## fluorite-type cobalt disilicide in Fm-3m, (111) face, 6.2 Å thin film
rVV10 results
work function φ: 5.23 eV
observed: CoSi2 (Fm-3m): work function 4.62 eV (polycrystal)

## InAl3AsBi3 in Cm, (010) face, 6.6 Å thin film
r²SCAN+rVV10 results
remark: doubtful
work function φ: 4.80 eV

## WGeSi, (001) film, about 12 Å thick ({110} on the underlying tetragonal axes)
DFT (r2SCAN) results
work function φ: 4.32 eV

## BiSbSe2Te, I atom occupying a Te lattice site in a sheet, substituted fraction x = 1/7
r²SCAN+D3(BJ)-ATM results
remark: doubtful
work function φ: 4.66 eV

## L11 NiCu in R-3m, (10-10) surface, 5.7 Å film
DFT (PBEsol) results
work function φ: 4.90 eV

## TiMoN2 in P-3m1, (10-10) surface, 9.8 Å film
revPBE results
work function φ: 3.99 eV

## Sn3S2Te4, sheet
PBE+D3 results
remark: doubtful
work function φ: 5.15 eV

## FeSi-type ruthenium monosilicide, (001) face, 9.4 Å thin film
DFT (PBE) results
work function φ: 4.60 eV

## Ni3Sn2Sb2 in C2/m, (001) face, 5.1 Å thin film
DFT (PBE) results
work function φ: 4.29 eV

## NbMoS4 in Cm, nanosheet, 1 ML
DFT (PBEsol) results
work function φ: 6.09 eV

## RbSn3, slab model of the (0001) surface, approximately 8 Å thick, with Li on the outermost Rb sites
DFT (PBEsol) results
work function φ: 3.36 eV

## TaP4 in C2/c, (001) face, 8.3 Å thin film
DFT (PBE) results
work function φ: 5.13 eV